{"compound": "LaGaTe2", "space_group": "Cmcm", "method": "r2SCAN meta-GGA", "density [g/cc]": 5.77, "energy relative to competing phases [meV/atom]": 41, "E_coh per atom [eV atom⁻¹]": 4.08, "DOS at the Fermi level [per eV per atom]": 0.08}
{"compound": "RhTi7(CO3)16", "space_group": "P-1", "method": "r2SCAN meta-GGA", "density [g/cc]": 2.83, "energy relative to competing phases [meV/atom]": 63, "E_coh per atom [eV atom⁻¹]": 5.97}
{"compound": "YAl7N8", "space_group": "Cm", "method": "r2SCAN meta-GGA", "density [g/cc]": 3.59, "energy relative to competing phases [meV/atom]": 152, "E_coh per atom [eV atom⁻¹]": 5.74}
{"compound": "Hf2NbC3", "space_group": "P-3m1", "method": "r2SCAN meta-GGA", "density [g/cc]": 11.17, "energy relative to competing phases [meV/atom]": 0, "E_coh per atom [eV atom⁻¹]": 7.98, "DOS at the Fermi level [per eV per atom]": 0.25}
{"compound": "Y3Cu2Ga", "space_group": "Cmcm", "method": "r2SCAN meta-GGA", "density [g/cc]": 5.75, "energy relative to competing phases [meV/atom]": 39, "E_coh per atom [eV atom⁻¹]": 4.21, "DOS at the Fermi level [per eV per atom]": 0.75}
{"compound": "defect chalcopyrite zinc gallium selenide", "method": "r2SCAN meta-GGA", "density [g/cc]": 5.10, "energy relative to competing phases [meV/atom]": -27, "E_coh per atom [eV atom⁻¹]": 3.23, "lab value": "density 5.21 g/cm³ (defect chalcopyrite, structure type marked uncertain)"}
{"compound": "AgGaO2 (silver gallium oxide)", "space_group": "I-42d", "method": "r2SCAN meta-GGA", "density [g/cc]": 6.43, "E_coh per atom [eV atom⁻¹]": 4.18}
{"compound": "MgCuP", "space_group": "Pnma", "method": "r²SCAN+rVV10", "density [g/cc]": 4.52, "E_coh per atom [eV atom⁻¹]": 3.68}
{"compound": "Sc2PtSi3", "space_group": "P21/m", "method": "r2SCAN meta-GGA", "density [g/cc]": 6.31, "energy relative to competing phases [meV/atom]": 73, "E_coh per atom [eV atom⁻¹]": 5.48, "DOS at the Fermi level [per eV per atom]": 0.35}
{"compound": "AgHg2InSe4", "space_group": "Cm", "method": "r²SCAN+rVV10", "density [g/cc]": 6.92, "energy relative to competing phases [meV/atom]": 29, "E_coh per atom [eV atom⁻¹]": 2.59}
{"compound": "Pd2MnIn", "space_group": "Fm-3m", "method": "r2SCAN meta-GGA", "density [g/cc]": 9.80, "energy relative to competing phases [meV/atom]": -4, "E_coh per atom [eV atom⁻¹]": 4.02, "DOS at the Fermi level [per eV per atom]": 0.41}
{"compound": "CaLaFeTiO6", "space_group": "P21", "method": "r2SCAN meta-GGA", "density [g/cc]": 5.37, "energy relative to competing phases [meV/atom]": 13, "E_coh per atom [eV atom⁻¹]": 6.35}
{"compound": "In7CrV8O32", "space_group": "C2/m", "method": "HSE06 hybrid DFT", "density [g/cc]": 4.60, "energy relative to competing phases [meV/atom]": 5}
{"compound": "TeO3 (tellurium trioxide)", "space_group": "R-3c", "method": "r2SCAN meta-GGA", "density [g/cc]": 6.36, "energy relative to competing phases [meV/atom]": -58, "E_coh per atom [eV atom⁻¹]": 3.63, "lab value": "density 5.07 g/cm³"}
{"compound": "U2Ru2Sn", "space_group": "P4/mbm", "system": "treated as non-magnetic", "method": "r2SCAN meta-GGA", "density [g/cc]": 13.48, "E_coh per atom [eV atom⁻¹]": 5.65, "DOS at the Fermi level [per eV per atom]": 0.721}
{"compound": "FeNi4", "space_group": "I4/m", "method": "r2SCAN meta-GGA", "density [g/cc]": 8.95, "energy relative to competing phases [meV/atom]": 44, "E_coh per atom [eV atom⁻¹]": 4.72, "DOS at the Fermi level [per eV per atom]": 1.01, "lab value": "Fe0.2Ni0.8 (alloy, fcc, Fm-3m): density 8.65 g/cm³ (298 K)"}
{"compound": "PdHfTe2", "space_group": "P21/c", "method": "r²SCAN+rVV10", "density [g/cc]": 8.35, "energy relative to competing phases [meV/atom]": 42, "E_coh per atom [eV atom⁻¹]": 4.84}
{"compound": "CeFeSi", "space_group": "P4/nmm", "method": "r2SCAN meta-GGA", "density [g/cc]": 6.58, "energy relative to competing phases [meV/atom]": 24, "E_coh per atom [eV atom⁻¹]": 4.91, "DOS at the Fermi level [per eV per atom]": 0.92}
{"compound": "chalcopyrite copper aluminum ditelluride", "method": "r²SCAN+rVV10", "density [g/cc]": 5.30, "energy relative to competing phases [meV/atom]": -33, "E_coh per atom [eV atom⁻¹]": 3.60, "lab value": "density 5.5 g/cm³ (chalcopyrite)"}
{"compound": "Cu2HgSiSe3S", "space_group": "Cm", "method": "r²SCAN+rVV10", "density [g/cc]": 6.08, "energy relative to competing phases [meV/atom]": 11, "E_coh per atom [eV atom⁻¹]": 3.50}
{"compound": "Ba2MgTeO6", "space_group": "Fm-3m", "method": "r²SCAN+rVV10", "density [g/cc]": 6.52, "energy relative to competing phases [meV/atom]": -91, "E_coh per atom [eV atom⁻¹]": 5.19}
{"compound": "PtAl7W12O48", "space_group": "P1", "method": "r2SCAN meta-GGA", "density [g/cc]": 5.28, "energy relative to competing phases [meV/atom]": 40, "E_coh per atom [eV atom⁻¹]": 6.33}
{"compound": "monoclinic GaTe", "space_group": "C2/m", "method": "r²SCAN+rVV10", "density [g/cc]": 5.38, "energy relative to competing phases [meV/atom]": -87, "E_coh per atom [eV atom⁻¹]": 3.18, "lab value": "density 5.44 g/cm³ (monoclinic)"}
{"compound": "LaPd2Ga3", "space_group": "P6/mmm", "method": "r2SCAN meta-GGA", "density [g/cc]": 8.46, "energy relative to competing phases [meV/atom]": 20, "E_coh per atom [eV atom⁻¹]": 4.24, "DOS at the Fermi level [per eV per atom]": 0.38}
{"compound": "K3YSi2O7", "space_group": "P63/mcm", "method": "r2SCAN meta-GGA", "density [g/cc]": 3.09, "energy relative to competing phases [meV/atom]": -63, "E_coh per atom [eV atom⁻¹]": 5.71}
{"compound": "Ti15SbS32", "space_group": "R-3m", "method": "r2SCAN meta-GGA", "density [g/cc]": 3.23, "energy relative to competing phases [meV/atom]": 25, "E_coh per atom [eV atom⁻¹]": 4.88, "DOS at the Fermi level [per eV per atom]": 0.17}
{"compound": "Si2Se", "space_group": "P2/c", "method": "r2SCAN meta-GGA", "density [g/cc]": 3.26, "energy relative to competing phases [meV/atom]": 117, "E_coh per atom [eV atom⁻¹]": 4.10}
{"compound": "V6ReGa", "space_group": "Pm-3", "method": "r2SCAN meta-GGA", "density [g/cc]": 8.62, "energy relative to competing phases [meV/atom]": 43, "E_coh per atom [eV atom⁻¹]": 5.05, "DOS at the Fermi level [per eV per atom]": 0.70}
{"compound": "ordered Ba0.5Sr0.5TiO3", "space_group": "I4mm", "method": "r2SCAN meta-GGA", "density [g/cc]": 5.55, "energy relative to competing phases [meV/atom]": 10, "E_coh per atom [eV atom⁻¹]": 6.45}
{"compound": "Pr2MnN3", "space_group": "Immm", "method": "r²SCAN+rVV10", "density [g/cc]": 7.17, "energy relative to competing phases [meV/atom]": -39, "DOS at the Fermi level [per eV per atom]": 0.03}
{"compound": "Rb2Ti6O13 (rubidium hexatitanate)", "space_group": "C2/m", "method": "r2SCAN meta-GGA", "density [g/cc]": 4.05, "energy relative to competing phases [meV/atom]": -15, "E_coh per atom [eV atom⁻¹]": 6.35}
{"compound": "YbPd3B", "space_group": "Pm-3m", "method": "r²SCAN+rVV10", "density [g/cc]": 10.84, "energy relative to competing phases [meV/atom]": 155, "E_coh per atom [eV atom⁻¹]": 4.98, "DOS at the Fermi level [per eV per atom]": 1.55}